Simulation summary

- zincblende gallium arsenide, gold on the gallium site, charge -2, atom: As with 3 Ga at 2.41 Å and 1 Au at 2.48 Å, 2.5 Å from the defect: HSE06 ΔSCF on r2SCAN geometries (remark: such values missed their lab check; one k-point can split like atoms by about 0.3 eV) As 3d BE shift vs. pristine crystal -0.91 eV